r2SCAN+rVV10 predicts that Cr substituting for Al in τ-MnAl (space group P4/mmm) (1 in 16) (remark: doubtful) has a density of states within about 0.4 eV of the Fermi energy of 0.538 states/eV per atom, a spin polarization near E_F of -40.87 %, a cell spin magnetic moment of 39.79 μB and a maximum local spin moment of 3.185 μB.
PBEsol+SOC predicts that Gd4MnFe3Si4 (space group I-42m) has a density of states within about 0.4 eV of the Fermi energy of 0.999 states/eV per atom, a maximum local spin moment of 6.817 μB and a maximum absolute m_orb over all atomic sites of 0.030 μB.